Crystal & Symmetry & Theory & Result \\
\hline
Na2AuP & No. 63 & r2SCAN & high-frequency dielectric constant 10.43; wavenumber of the softest optical phonon 46 cm-1; frequency of the highest optical mode at the Γ point (LO–TO splitting included) 344 cm-1; in-phase vibration frequency of Na and its periodic replicas 147 cm-1 \\
LiInI4 & No. 82 & LDA & theoretical band gap Eg 2.01 eV \\
YPt3H & R3m & PBEsol & D_calc 15.75 g/cm3; N(EF) 0.043 per eV per atom \\
Li4Zn5Si3 & No. 38 & r²SCAN+rVV10 & D_calc 4.35 g/cm3; cohesive energy 2.56 eV per atom; N(EF) 0.20 per eV per atom \\